Simulation summary

Within r2SCANh, NdTiTaO6 (C2) is found to have a formation energy with respect to competing phases of 30 meV/atom.
CaZr$_{2}$O$_{2}$N$_{2}$ (Cmc2$_{1}$) was studied in rev-vdW-DF2, where its formation energy with respect to competing phases equals 7 meV/atom.
K$_{8}$Sr$_{4}$Hg$_{4}$BiSb$_{3}$As$_{4}$ (Pm) was studied in r2SCAN+rVV10 (remark: with spin-orbit coupling), where its formation energy with respect to competing phases equals 31 meV/atom.
Within r2SCAN+rVV10, Li$_{2}$AgSb (F$\bar{4}$3m) is found to have a formation energy with respect to competing phases of 2 meV/atom.
Within r²SCAN, CePtSn (F$\bar{4}$3m) is found to have a formation energy with respect to competing phases of 69 meV/atom.
Within r2SCAN+rVV10, CdBi$_{2}$ (P2$_{1}$/c) (remark: with spin-orbit coupling) is found to have a formation energy with respect to competing phases of 93 meV/atom.
Rb2GaAlSn4 (P21) was studied in r²SCAN, where its formation energy with respect to competing phases equals 68 meV/atom.
Ba$_{2}$C$_{12}$HF (P$\bar{6}$m2) was studied in r²SCAN, where its formation energy with respect to competing phases equals 6 meV/atom.